crystal, space group, system, theory, remark, cell parameter a [Å], cell length c [Å], crystallographic density Dx [g/cm³], nearest-neighbor distance averaged over all atoms [Å], shortest Sn–neighbor distance in the first coordination shell [Å], d_max from Sn to its first coordination shell [Å]
Sn2CrTe2F2, "P-4m2, tetragonal", "(001) biaxial strain, ε = +3%", r²SCAN, not the ground state, 4.184, 9.530, 5.798, 2.619, 2.525, 2.525